First-principles data

BaYCu2Sn2 (space group P-3m1, trigonal) by AM05 → volume 24.7 Å³/atom
CaTl2MoWO8 (space group R3m, rhombohedral) by DFT (PBEsol) → formation energy -2.03 eV/atom